Calculated properties

When gaseous NbO(OMe)3⁻ (doublet, anion of: trimethoxooxoniobium) is calculated with ωB97X-D3(BJ), the lowest sum of Hirshfeld atomic spin populations over one methoxido ligand is 0.06 and the max. Hirshfeld spin population of one OCH3 group is 0.07. When gaseous Ti(C5Me5)(OMe)3⁺ (doublet, cation of: trimethoxo(pentamethylcyclopentadienyl)titanium) is calculated with ωB97X-D3(BJ), the lowest sum of Hirshfeld atomic spin populations over one methoxido ligand is 0.00 and the max. Hirshfeld spin population of one OCH3 group is 0.06.